Simulation summary

Crystal, Space group, Case, Method, Result
HfO2, "Pca21, No. 29", Sc-on-Hf substitution, "r2SCAN, against HSE06's band edges", depth of the defect's deepest level from the nearer band edge 0.91 eV; EA − EV of the dopant 0.91 eV
rock-salt ZnO, Fm-3m, N on O's site, "r2SCAN, against HSE06's band edges", depth of the defect's deepest level from the nearer band edge 1.35 eV; acceptor ionization energy ΔEA from the valence band edge 1.38 eV; classical carrier capture barrier ΔEb 0.47 eV; acceptor-related emission peak energy 0.93 eV
Zn3Te2Se, "Cc, No. 9", Sb-on-Te substitution, "r2SCAN+rVV10, against HSE06's band edges", depth of the defect's deepest level from the nearer band edge 0.56 eV; acceptor ionization energy ΔEA from the valence band edge 0.56 eV
Na3Li3Sb2, P-4m2, interstitial H, "r2SCAN+rVV10, against HSE06's band edges", depth of the defect's deepest level from the nearer band edge 0.61 eV; donor energy level below the bottom of the conduction band 0.61 eV; acceptor ionization energy ΔEA from the valence band edge 0.63 eV; H⁺ interstitial formation energy at the valence band edge 1.10 eV